DFT results

[r2SCAN] Au on Si's site near the interface of pseudomorphic Si0.75Ge0.25 on Si(001), Si side of interface 1, 2.0 Å in, site bound to 4 Si (remark: one site in one model; shallow levels aren't counted): stable defect charge at EF − EV = 0, with EV that of Si0.75Ge0.25 = 0.00 e, q(EF = E_CBM), Si0.75Ge0.25 = -1 e